Computed values

Calculations on Al_Ge in hexagonal GeO2 (charge +1, spin 1, about C2 symmetry, nucleus: Ge with 4 O at 1.72 to 1.75 Å, 3.76 Å from the atom with the most spin, mean of 2 alike) with PBEsol on HSE06 geometries yield a quadrupole coupling eQVzz/h of ⁷³Ge of 9.77 MHz and a net spin on the atom (in its Voronoi cell) of -0.001 electrons.